- Sr3CaBi12 [Im-3m]: r2SCAN+rVV10 K0 49 GPa